Calculated properties

compound & case & functional & remark & C_Q (e²qQ/h) of ⁶⁷Zn [MHz] & quadrupolar asymmetry parameter η_Q \\
\hline
amorphous oxide with a metal composition of In:Ga:Zn = 5:1:3 & Zn atom (bonded to 4 O; 3.46 Å from the defect) at interstitial H (charge -1; as a hydroxyl; nearest metals Zn at 2.6 Å, Zn at 2.6 Å, In at 2.6 Å, In at 2.6 Å and Ga at 2.7 Å) & DFT (r2SCAN) & such values missed their lab check; a learned potential made the glass; metals trap two of the electrons, and in HSE06 such forms are almost never as stable as charge +1; includes a lasting rearrangement of the glass & -12.2 & 0.82 \\
amorphous In-Zn oxide (In:Zn = 1:3) & Zn atom (neighbours O at 1.88, 1.90 and 1.93 Å; nearest metal Zn at 2.95 Å; 2.45 Å from the defect) at an O vacancy (charge +2; the missing O was bonded to 4 Zn; nearest metals Zn at 1.9 Å, Zn at 2.1 Å, Zn at 2.4 Å, Zn at 2.9 Å and Zn at 2.9 Å) & HSE06 on r²SCAN geometries & such values missed their lab check; a learned potential made the glass & 52.7 & 0.36 \\